At the WC level, CuAg₂Co (Pmm2, No. 25) (under 6 GPa pressure) shows a magnetic moment of 0.39 Bohr magnetons per atom.